Simulation summary

* hexagonal La<sub>2</sub>O<sub>3</sub>, Cr replacing La, charge +1, spin 1, about C3v symmetry, nucleus: La with 7 O at 2.36 to 2.67 Å, 3.98 Å from the atom with the most spin, mean of 6 alike: PBEsol on HSE06 geometries (remark: hardly checked against measurements for such a metal; the isotropic part lacks core polarization) ¹³⁹La isotropic hyperfine coupling constant -0.74 MHz, b(¹³⁹La) (A∥ = a<sub>iso</sub> + 2b) -0.32 MHz